DFT results

formula, symmetry, system, theory, result
Sr8Hf3Ge5O24, Pm-3m, -, an optimally tuned hybrid (PBE-based), tuned share of exact exchange at short range 26.7 %; spread of the Wannier function that it's tuned on 1.09 Å²
TaWSe4, P-3m1, (0001) surface, r2SCAN+D4, surface energy 0.2 J/m²
MgMoN2, P63/mmc, -, "the study of doping limits (r2SCAN, against HSE06's band edges)", p-type doping limit above the valence-band top -1.24 eV; n-type doping limit below the conduction-band bottom 0.13 eV
RbPd2, Fd-3m, -, GGA-PBEsol, volume 20 Å³ per atom